{"compound": "Zn-site-doped ZnO (P63mc, [B]/([B]+[Zn]) = 6.25%, N_B = 2.6×10²¹ cm⁻³)", "system": "non-SOC calculation, ordered array of neutral impurities, host at its undoped r2SCAN lattice constants", "method": "TASK on r2SCAN geometries", "remark": "not checked against measurements", "spectral weight kept by the unfolded band (at the Fermi surface) [%]": 61, "share of the band on B (at the Fermi surface) [%]": 3.1, "share of the band on the replaced atom before doping (at the Fermi surface) [%]": 2.7}
{"compound": "bulk SiGe (F-43m) in which 3.12% of the silicon sites are occupied by bismuth (impurity density 7.3×10²⁰ cm⁻³)", "system": "periodically doped ordered alloy, neutral impurities, r2SCAN cell parameters from before doping, excluding SOC", "method": "HSE06 on r2SCAN geometries", "remark": "not checked against measurements", "spectral weight kept by the unfolded band (at the Fermi surface) [%]": 65, "share of the band on Bi (at the Fermi surface) [%]": 8.3, "share of the band on the replaced atom before doping (at the Fermi surface) [%]": 1.5}